First-principles data

Task: estimate the BEEF-vdW result for a (110)-oriented film of Ca2Pd2In3 (about 8 Å thick, orientation given in the ordered crystal's axes, with lithium in place of the outermost calcium).
Answer: DOS within ~0.2 eV of EF 0.516 states/eV per atom

Task: estimate the rev-vdW-DF2 result for SbVS4 (space group P2/m).
Answer: DOS within ~0.2 eV of EF 0.397 states/eV per atom

Q: What does r2SCAN meta-GGA give for a (110) film of ZrAg4 (about 14 Å thick ({210} on the underlying cubic axes))?
A: The DOS within ~0.2 eV of EF is 0.378 states/eV per atom.

Task: estimate the vdW-DF-cx result for MoPt5Cu4 (space group P4/mmm).
Answer: DOS within ~0.2 eV of EF 0.754 states/eV per atom

Task: estimate the r2SCAN meta-GGA result for the (101) surface of TiNb2Ga4 (space group I4/mmm) (12.6 Å film).
Answer: DOS within ~0.2 eV of EF 0.495 states/eV per atom

Q: What does v2-sregTM give for SrAu2AgGe(010) surface (space group Imm2) (9.0 Å slab)?
A: The DOS within ~0.2 eV of EF is 0.429 states/eV per atom.

Q: What does DFT (PBEsol) give for RhCu4Zn5 (space group P4/mmm)?
A: The DOS within ~0.2 eV of EF is 0.275 states/eV per atom.

Q: What does HSE06 hybrid DFT give for the (101) surface of Ti4FeRh (space group P4/mmm) (11.4 Å film)?
A: The DOS within ~0.2 eV of EF is 0.555 states/eV per atom.

Q: What does r2SCAN meta-GGA give for the (010) surface of Ba2In (space group Pnma) (8.8 Å film)?
A: The DOS within ~0.2 eV of EF is 1.132 states/eV per atom.

Task: estimate the HSE06+D3(BJ) result for a 2D form of InAlTe3 (space group R3m) (1 layer thick).
Answer: DOS within ~0.2 eV of EF 0.160 states/eV per atom

Task: estimate the HSE03 result for V2NiSi2(001) surface (space group C2/m) (15.2 Å slab).
Answer: DOS within ~0.2 eV of EF 0.474 states/eV per atom

Q: What does r2SCAN meta-GGA give for the (10-10) surface of Hf2TlC (space group P63/mmc) (11.5 Å film)?
A: The DOS within ~0.2 eV of EF is 0.469 states/eV per atom.

Task: estimate the DFT (PBEsol) result for Pd8InSn2(001) surface (space group Immm) (18.2 Å slab) (remark: doubtful).
Answer: DOS within ~0.2 eV of EF 0.354 states/eV per atom

Q: What does OFR2 give for SrScIn (space group P4/nmm)?
A: The DOS within ~0.2 eV of EF is 0.467 states/eV per atom.

Task: estimate the DFT (PBEsol) result for AgSbSe3 (space group C2/m).
Answer: DOS within ~0.2 eV of EF 0.519 states/eV per atom, GH 9.96 GPa, Hill-averaged Young's modulus 27.34 GPa, νH 0.373, polycrystalline longitudinal sound velocity 2.892 km/s and polycrystalline shear wave velocity 1.303 km/s

Q: What does r2SCAN+rVV10 give for Pd5Ag2(100) surface (space group C2/c) (12.3 Å slab)?
A: The DOS within ~0.2 eV of EF is 1.375 states/eV per atom.